According to rev-vdW-DF2//r2SCAN+rVV10, CF<sub>2</sub> on clean Si(111)-(2×2) with adatoms and rest atoms (coverage 0.65 per nm², reacted: split into CF (on Si) and F (on Si), 1 C-F bond opened) (remark: the same calculation in r2SCAN+rVV10 missed its lab check; other products may be lower) has a reactive adsorption energy from the gas (negative if exothermic) of -3.73 eV.

At the HSE06-D3//r2SCAN+rVV10 level, NF<sub>3</sub> on clean GaAs(110) (coverage 0.74 per nm², reacted: split into NF (on As and Ga) and 2 × F (on Ga), 2 F-N bonds opened) (remark: the same calculation in r2SCAN+rVV10 missed its lab check; other products may be lower) shows a reactive adsorption energy from the gas (negative if exothermic) of -3.56 eV.

According to r2SCAN+rVV10, NF<sub>3</sub> on θ-TaN(0001) with a full NH layer in place of the next N layer (coverage 1.12 per nm², reacted: split into NF (on Ta) and 2 × F (on Ta), 2 F-N bonds opened) (remark: not checked against measurements; an idealized termination; other products may be lower) has a reactive adsorption energy from the gas (negative if exothermic) of -5.03 eV.

According to vdW-DF2, acetic acid adsorbed on clean Re(0001) (coverage 0.95 per nm², reacted: split into C2H4O (on Re) and O (on Re), 1 C-O bond opened) (remark: the same calculation in r2SCAN+rVV10 missed its lab check; other products may be lower) has a reactive adsorption energy from the gas (negative if exothermic) of -0.97 eV.

At the rev-vdW-DF2//r2SCAN+rVV10 level, F<sub>2</sub> on clean GaN(10-10) (coverage 1.01 per nm², reacted: split into 2 × F (on Ga), 1 F-F bond opened) (remark: not checked against measurements) shows a reactive adsorption energy from the gas (negative if exothermic) of -5.17 eV.

At the rev-vdW-DF2//r2SCAN+rVV10 level, NH<sub>2</sub> on am-Ta<sub>2</sub>O<sub>5</sub> with a surface OH concentration of 4.7×10¹⁴ cm⁻² (coverage 0.79 per nm², reacted: NH4 (with H2 from the surface, unbound)) (remark: not checked against measurements; one small patch, and a learned potential made the glass; the surface is metastable, as it has a lower form; other products may be lower) shows a reactive adsorption energy from the gas (negative if exothermic) of -1.20 eV.

At the r2SCAN+rVV10 level, Hf(NEtMe)4 adsorbed on hydroxylated β-Ga2O3(010), with 5.8 terminal OH and 5.8 bridging OH per nm² (coverage 0.49 per nm², reacted: HfC12H34N4 (with H2 from the surface, on O)) (remark: not checked against measurements; other products may be lower) shows a reactive adsorption energy from the gas (negative if exothermic) of -3.09 eV.

At the rev-vdW-DF2//r2SCAN+rVV10 level, Si<sub>2</sub>H<sub>6</sub> adsorbed on fluorinated rutile SnO<sub>2</sub>(110) with 4.7 terminal and 4.7 bridging F per nm² (coverage 0.78 per nm², reacted: split into SiH2F (with F from the surface, on F) and SiH4 (unbound), 1 Si-H and 1 Si-Si bonds opened and 1 Si-H bond formed) (remark: not checked against measurements; electrons probably enter the slab's conduction band, so it's sensitive to the cell and method; depends on the slab's thickness; other products may be lower) shows a reactive adsorption energy from the gas (negative if exothermic) of -2.80 eV.

At the vdW-DF2 level, TaCl<sub>5</sub> on bare TiN(111) (Ti termination) (coverage 1.08 per nm², reacted: split into TaCl3 (on Ti) and 2 × Cl (on Ti), 2 Ta-Cl bonds opened) (remark: the same calculation in r2SCAN+rVV10 missed its lab check; other products may be lower) shows a reactive adsorption energy from the gas (negative if exothermic) of -6.76 eV.

At the rev-vdW-DF2//r2SCAN+rVV10 level, CO adsorbed on α-cristobalite SiO2(101) with 4.9 OCH3 per nm² (coverage 0.61 per nm², reacted: C2H3O (with CH3 from the surface, on O)) (remark: not checked against measurements; other products may be lower) shows a reactive adsorption energy from the gas (negative if exothermic) of -1.45 eV.

According to r2SCAN+rVV10, Zn(CH2CH3)2 on a clean IrO<sub>2</sub>(110) slab (coverage 0.83 per nm², reacted: split into ZnC2H5 (on Ir and O) and C2H5 (on Ir), 1 Zn-C bond opened) (remark: this method missed its lab check; the thin slab distorts; other products may be lower) has a reactive adsorption energy from the gas (negative if exothermic) of -4.28 eV.

According to rev-vdW-DF2//r2SCAN+rVV10, Sn(NMe2)4 adsorbed on aminated monoclinic HfO2(001), with 3.8 bridging NH2 and 3.8 bridging OH per nm² (coverage 0.95 per nm², reacted: SnC8H25N4 (with H from the surface, on Hf and N)) (remark: not checked against measurements; the surface is metastable, as it has a lower form; other products may be lower) has a reactive adsorption energy from the gas (negative if exothermic) of -1.11 eV.

At the r2SCAN+rVV10 level, F<sub>2</sub>/hydroxylated bixbyite In<sub>2</sub>O<sub>3</sub>(111), bridging OH density 3.4 nm⁻² (coverage 0.56 per nm², reacted: split into 2 × F (on In), 1 F-F bond opened) (remark: not checked against measurements; other products may be lower) shows a reactive adsorption energy from the gas (negative if exothermic) of -3.78 eV.

According to r2SCAN+rVV10, W(CO)<sub>6</sub> adsorbate on the clean (111) surface of palladium (coverage 0.95 per nm², reacted: split into WC5O5 (on Pd) and CO (on Pd), 1 W-C bond opened) (remark: this method missed its lab check; other products may be lower) has a reactive adsorption energy from the gas (negative if exothermic) of -4.23 eV.

According to rev-vdW-DF2, ZnEt2 adsorbed on Pt(111), with a quarter layer of O in fcc hollows (2×2) (coverage 0.94 per nm², reacted: split into ZnC2H5 (on O and Pt) and C2H5 (on O), 1 Zn-C bond opened) (remark: not checked against measurements; other products may be lower) has a reactive adsorption energy from the gas (negative if exothermic) of -2.90 eV.

According to r2SCAN+rVV10, SiMe3Cl adsorbed on bare tetragonal SrTiO3(001), SrO-ended (coverage 0.83 per nm², reacted: split into SiC3H9 (on O) and Cl (on Sr), 1 Si-Cl bond opened) (remark: not checked against measurements; the real surface's reconstruction is left out; other products may be lower) has a reactive adsorption energy from the gas (negative if exothermic) of -2.82 eV.

At the HSE06-D3//r2SCAN+rVV10 level, adsorbed F<sub>2</sub> on an unsupported WS<sub>2</sub> monolayer (coverage 0.72 per nm², reacted: split into 2 × F (on S), 1 F-F bond opened) (remark: not checked against measurements; other products may be lower) shows a reactive adsorption energy from the gas (negative if exothermic) of -1.53 eV.

At the rev-vdW-DF2//r2SCAN+rVV10 level, NF3 adsorbed on Si0.5Ge0.5(100), with OH on each dimer's Si and H on its Ge, on alternate sides of the row (coverage 0.82 per nm², reacted: split into NF2 (on Ge) and F (on Si), 1 F-N bond opened) (remark: not checked against measurements; one random arrangement of the alloy; other products may be lower) shows a reactive adsorption energy from the gas (negative if exothermic) of -3.31 eV.

At the rev-vdW-DF2 level, tris(dimethylamino)silane adsorbed on the clean tantalum(110) surface (coverage 0.81 per nm², reacted: split into SiC6H18N3 (on Ta) and H (on Ta), 1 Si-H bond opened) (remark: the same calculation in r2SCAN+rVV10 missed its lab check; other products may be lower) shows a reactive adsorption energy from the gas (negative if exothermic) of -3.24 eV.

According to r2SCAN+rVV10, Pt(MeCp)Me3 adsorbed on bare β-Si3N4(0001) (coverage 0.67 per nm², reacted: split into PtC9H15 (on N and Si) and H (on N), 3 Pt-C and 1 C-H bonds opened) (remark: not checked against measurements; the surface is metastable, as it has a lower form; other products may be lower) has a reactive adsorption energy from the gas (negative if exothermic) of -7.44 eV.

At the rev-vdW-DF2//r2SCAN+rVV10 level, W(CO)<sub>6</sub> on clean AlN(10-10) (coverage 1.08 per nm², reacted: split into WC6O5 (on Al and N) and O (on Al), 1 C-O bond opened) (remark: not checked against measurements; other products may be lower) shows a reactive adsorption energy from the gas (negative if exothermic) of -5.63 eV.

At the r2SCAN+rVV10 level, O<sub>3</sub> on clean Ge(111)-(2×2) with adatoms and rest atoms (coverage 0.60 per nm², reacted: split into O2 (on Ge) and O (on Ge), 1 O-O bond opened) (remark: this method missed its lab check; other products may be lower) shows a reactive adsorption energy from the gas (negative if exothermic) of -6.47 eV.

At the RPBE-D3//r2SCAN+rVV10 level, MeOH adsorbed on bare amorphous Al2O3 (coverage 0.90 per nm², reacted: split into CH3O (on Al) and H (on O), 1 O-H bond opened) (remark: not checked against measurements; one small patch, and a learned potential made the glass; other products may be lower) shows a reactive adsorption energy from the gas (negative if exothermic) of -1.87 eV.

According to ωB97M-V//r2SCAN+rVV10, XeF<sub>2</sub> on clean In<sub>0.5</sub>Ga<sub>0.5</sub>As(110) (coverage 0.69 per nm², reacted: split into Xe (unbound), F (on Ga) and F (on As), 2 Xe-F bonds opened) (remark: the same calculation in r2SCAN+rVV10 missed its lab check; the alloy is an ordered stand-in; other products may be lower) has a reactive adsorption energy from the gas (negative if exothermic) of -5.39 eV.